Simulation summary

Crystal  System  Method  Remark  Zn 2p core-level binding energy shift relative to the Zn average in the defect-free film [eV]
Ga-Zn-O in the amorphous phase (Ga:Zn at. ratio 1:5)  Zn atom (neighbours O at 1.93, 1.95 and 1.97 Å; H at 1.69 Å; nearest metal Zn at 2.63 Å; 1.69 Å from the defect) at interstitial H (charge -1; as H on metal; nearest metals Zn at 1.7 Å, Zn at 2.0 Å, Zn at 2.4 Å, Zn at 2.5 Å and Zn at 2.9 Å)  HSE06 ΔSCF on r²SCAN geometries  not checked against measurements; a learned potential made the glass; usually not the lowest form at this charge; without the cell's charged background, about 0.2 eV higher per unit of positive charge  -0.19
Ga-Zn-O in the amorphous phase (Ga:Zn at. ratio 1:2)  Zn atom (with a share of the trapped electrons; neighbours O at 1.96, 2.06 and 2.15 Å; nearest metal Ga at 2.43 Å; 6.21 Å from the defect) at interstitial H (charge -1; as a hydroxyl; nearest metals Ga at 2.3 Å, Zn at 2.4 Å, Zn at 2.6 Å, Zn at 2.7 Å and Zn at 3.0 Å)  HSE06 ΔSCF on r²SCAN geometries  not checked against measurements; a learned potential made the glass; metals trap two of the electrons, and in HSE06 such forms are almost never as stable as charge +1; includes a lasting rearrangement of the glass; without the cell's charged background, about 0.2 eV higher per unit of positive charge  -0.49
In-Zn-O in the amorphous phase (In:Zn at. ratio 1:2)  Zn atom (with a share of the trapped electrons; neighbours O at 1.87, 1.89 and 1.89 Å; nearest metal Zn at 2.91 Å; 2.4 Å from the defect) at an O vacancy (charge 0; the missing O was bonded to 2 In and 2 Zn; nearest metals In at 1.5 Å, Zn at 1.9 Å, Zn at 2.4 Å, In at 2.5 Å and Zn at 2.9 Å)  LAK ΔSCF on r²SCAN geometries  not checked against measurements; a learned potential made the glass; includes a lasting rearrangement of the glass  0.13
In-Ga-Zn oxide (amorphous, 2:1:2 metal atomic ratio)  Zn atom (neighbours O at 1.95, 2.04, 2.08, 2.15 and 2.32 Å; nearest metal In at 3.05 Å), pristine, quenched model 7  LAK ΔSCF on r²SCAN geometries  not checked against measurements; a learned potential made the glass  -0.02